According to r2SCAN+rVV10, CdBe2Se3 (Fdd2) has a heat of formation of -0.8 eV atom⁻¹.
According to DFT-r2SCAN, Mg7Cd5O12 (P-3m1) has a heat of formation of -2.2 eV atom⁻¹.
According to DFT-r2SCAN, lutetium(III) selenide (Lu2Se3) (Fddd) has a heat of formation of -2.1 eV atom⁻¹.
At the DFT-r2SCAN level, Ca3Y2Ge5 (Cmcm) shows a heat of formation of -0.8 eV atom⁻¹.
According to r2SCAN+rVV10, YGaS3 (Ama2) has a heat of formation of -1.6 eV atom⁻¹.
At the DFT-r2SCAN level, Mo3OsPt2 (Pmma) shows a heat of formation of -0.3 eV atom⁻¹.
According to DFT-r2SCAN, TmCu3I3Cl3 (P31m) has a heat of formation of -1.1 eV atom⁻¹.
At the DFT-r2SCAN level, Fe2Pt (C2/m) shows a heat of formation of -0.2 eV atom⁻¹.
According to DFT-HSE06, pyrochlore Hg2Ta2O7 has a heat of formation of -2.0 eV atom⁻¹.
According to r2SCAN+rVV10, AgBi2Te4 (P-3m1) has a heat of formation of -0.2 eV atom⁻¹.
At the r2SCAN+rVV10 level, LiRaBiTe3 (Cmcm) shows a heat of formation of -1.1 eV atom⁻¹.
At the DFT-r2SCAN level, ScTiCo2Si2 (Pmn21) shows a heat of formation of -0.8 eV atom⁻¹.
According to r2SCAN+rVV10, Cs4Ge11Si12 (Pm-3n) has a heat of formation of 0.0 eV atom⁻¹.
According to DFT-r2SCAN, LuCuSe2 (P63mc) has a heat of formation of -1.4 eV atom⁻¹.
At the r2SCAN+U level, Fe11Cr(CO3)12 (P-1) shows a heat of formation of -1.6 eV atom⁻¹.
According to DFT-r2SCAN, Ni3Ta7O20 (P-1) has a heat of formation of -2.7 eV atom⁻¹.
At the DFT-r2SCAN level, RaSiO3 (C2/c) shows a heat of formation of -3.2 eV atom⁻¹.
According to DFT-r2SCAN, Sr2TeSe (R-3m) has a heat of formation of -2.2 eV atom⁻¹.
According to DFT-r2SCAN, Zn6O5F2 (I-4m2) has a heat of formation of -1.8 eV atom⁻¹.
At the DFT-HSE06 level, LaZn3N3 (P63/mmc) shows a heat of formation of -0.4 eV atom⁻¹.
According to DFT-r2SCAN, cobalt monoboride (CoB) (I41/amd) has a heat of formation of -0.3 eV atom⁻¹.
According to r2SCAN+rVV10, Rb5Al13O22 (R3) has a heat of formation of -3.0 eV atom⁻¹.
At the r2SCAN+rVV10 level, Ac2GaN3 (P21/c) shows a heat of formation of -1.2 eV atom⁻¹.
At the DFT-r2SCAN level, NaCaReO5 (P4/nmm) shows a heat of formation of -2.3 eV atom⁻¹.